Calculated properties

compound & symmetry & system & method & frequency below which heat is carried in 100 nm grains (50%) [cm-1] & frequency below which heat is carried in 100 nm grains (90%) [cm-1] \\
\hline
MoCu3S4 & P-43m & at 300 K & DFT (r2SCAN) & 47 & 89 \\
SrCu3Mn4O12 & Im-3 & at 600 K & r2SCAN+U & 114 & 290 \\
ordered Cd0.5Zn0.5S & Pmc21 & at 300 K & DFT (r2SCAN) & 56 & 128 \\
RuGaBiO6 & P42nm & at 600 K & DFT (r2SCAN) & 83 & 225 \\
La3BeVS7 & P63 & at 600 K & DFT (r2SCAN) & 41 & 170 \\
Mg8B5N10I & Imma & at 600 K & DFT (r2SCAN) & 106 & 295 \\
WSc2O6 & P42/mnm & at 600 K & DFT (r2SCAN) & 88 & 274 \\
InAsO3 & R3m & at 600 K & DFT (r2SCAN) & 61 & 128 \\
MgIn2Te4 (magnesium indium telluride) & R-3m & at 300 K & r2SCAN+rVV10 & 40 & 65 \\
full-Heusler TiRu2Si & - & at 600 K & DFT (r2SCAN) & 176 & 281 \\
WAgSbO6 & P-31c & at 300 K & DFT (r2SCAN) & 61 & 258 \\
Y3ONSe2 & C2/m & at 600 K & DFT (r2SCAN) & 84 & 202 \\
CsNdS2 & P63/mmc & at 300 K & r2SCAN+rVV10 & 58 & 117 \\
Ga2SeS2 & Cc & at 300 K & DFT (r2SCAN) & 53 & 100 \\
FeBa2O3F & P4/nmm & at 600 K & r2SCAN+U & 67 & 340 \\
BaBPO5 & P3121 & at 600 K & DFT (r2SCAN) & 136 & 713 \\